Simulation summary

ordered Ca3Sn0.5Si0.5O (space group No. 123), -1.2% biaxial strain in the (110) plane
functional: r2SCANh
calculated band gap: 0.43 eV

Lu-Hg-Pb compound LuHgPb (space group No. 194)
functional: GGA-PBEsol
calculated band gap: 0.00 eV

B8 beryllium selenide, at 6 GPa
functional: GLLB-SC
calculated band gap: 1.05 eV
measured: BeSe (F-43m) at ambient pressure: band gap 4.0 eV

manganese tetraboride (space group No. 71), spins 120° spiral
functional: HSE
calculated band gap: 0.00 eV

InGeTe3 (space group P-31m)
functional: rev-vdW-DF2
calculated band gap: 0.22 eV

InBN2 (space group No. 160)
functional: SCAN
calculated band gap: 1.13 eV

TiMg8Si3Se16 (space group No. 6)
functional: B3PW91
calculated band gap: 2.97 eV

SrSbS4 (space group No. 2), +3% biaxial strain in the (001) plane
functional: r2SCANh
calculated band gap: 1.87 eV

RuMoTa4C2N4 (space group No. 8)
functional: GGA-PBEsol
calculated band gap: 0.00 eV

Ba-Ir-Ni-Zn compound Ba2IrNiZn6 (space group No. 166), +2% uniaxial strain along [1-100]
functional: DFT-LDA
calculated band gap: 0.00 eV

Hf4Zr2FeAs2 (space group Amm2), -2% uniaxial strain along [010]
functional: HSE
calculated band gap: 0.00 eV

Pb4GeSe3Te2 (space group R-3m)
functional: HSE
calculated band gap: 0.68 eV